Simulation summary

Experiment gives InN (P63mc) a formation enthalpy of -4.2 kcal/mol (298 K). Calculations on indium nitride [No. 216] with PBE yield a formation energy of 0.11 eV/atom.
With MACE-MPA-0 (machine-learned potential), we obtain for ordered Zr0.5Hf0.5S2 [No. 166] a formation energy of -1.34 eV/atom.
As measured, GeSb2Te4 (phase not stated) has a formation enthalpy of -92 kJ/mol, or -0.136 eV/atom. With MACE-MPA-0 (machine-learned potential), we obtain for GST124 [No. 160] (remark: doubtful: it includes the strain energy of another functional's geometry) a formation energy of -0.14 eV/atom.
Calculations on PdTiGe [No. 129] with PET-OMAD-S (machine-learned potential) yield a formation energy of -0.51 eV/atom.
With LDA, we obtain for ordered Ga0.2Al0.8N [No. 44] a formation energy of -1.74 eV/atom.
Calculations on Al3BiO6 [No. 6] with MACE-MPA-0 (machine-learned potential) yield a formation energy of -2.46 eV/atom.
With PBE, we obtain for Zn3SnTe4 [No. 123] a formation energy of -0.17 eV/atom.
As measured, GeO2 (P42/mnm) has a formation enthalpy of -580 kJ/mol, or -2 eV/atom (α, tetragonal). Calculations on rutile GeO2 [P42/mnm] with SevenNet-0 (machine-learned potential) yield a formation energy of -1.66 eV/atom.
Calculations on AlVScAs [No. 6] with PBE (remark: doubtful: it includes the strain energy of another functional's geometry) yield a formation energy of -0.38 eV/atom.
Calculations on Ge4S3Te [R-3m] with r2SCAN yield a formation energy of -0.09 eV/atom.
Calculations on Pt3ZrSi2Ge2 [No. 6] with MACE-MPA-0 (machine-learned potential) yield a formation energy of -0.53 eV/atom.
Calculations on Ti2WTaSi4 [No. 25] with PET-OMat-S (machine-learned potential) yield a formation energy of -0.32 eV/atom.
With PBEsol, we obtain for NbV2TiS8 [No. 35] a formation energy of -0.96 eV/atom.
Calculations on ordered In0.5Al0.5N [No. 122] with r2SCAN yield a formation energy of -0.87 eV/atom.
With MACE-MPA-0 (machine-learned potential), we obtain for NaVS2 [P-3m1] a formation energy of -1.02 eV/atom.
With r2SCAN, we obtain for CdPbSeTe [No. 160] a formation energy of -0.54 eV/atom.